First-principles data

bare Ru(0001), surface Ru atom (bonded to 9 Ru, and to C of the adsorbate; level with the adsorbate-free surface's top heavy atom; one of 9 alike) beside the adsorbed product of the step AlMe2* → AlMe* + Me* (earlier: AlMe3 monomer dissociates at its bond to Me), coverage 0.99 per nm² | PBEsol ΔSCF on r2SCAN+rVV10 geometries (remark: its lab check passed, but had no case like this; one Me had left the Al atom beforehand, which the equation doesn't show; the product may have lower forms) | core-level Ru 3d5/2 binding energy (from the Fermi level, calibrated to one measured line): 279.82 eV | core-level Ru 3d5/2 binding-energy shift (relative to the substrate's own line): -0.17 eV
W(110), with half a layer of O in threefold hollows (2×1), Ru atom (in O2Ru; bonded to 2 O, and to 3 W of the surface) of reacted RuO4 (split into O2Ru (on W) and 2 × O (on W)), coverage 0.88 per nm² | r2SCAN ΔSCF on r2SCAN+rVV10 geometries (remark: its lab check passed, but had no case like this; its calibration, in a metal, may not carry over; other products may be lower; less sure for a transition metal in a compound) | core-level Ru 3d5/2 binding energy (from the Fermi level, calibrated to one measured line): 279.11 eV
bare RuAl(110), surface Ru atom (bonded to H, 6 Al and 4 Ru, and to C of the adsorbate; 0.1 Å above the adsorbate-free surface's top heavy atom) beside intact adsorbed CoCp2, coverage 1.00 per nm² | RPBE ΔSCF on r2SCAN+rVV10 geometries (remark: its lab check passed, but had no case like this; partly dissociated, with a bond stretched by over 18%; may be in another magnetic state; its calibration, in a metal, may not carry over; at best metastable, as a reacted form is lower) | core-level Ru 3d5/2 binding energy (from the Fermi level, calibrated to one measured line): 278.91 eV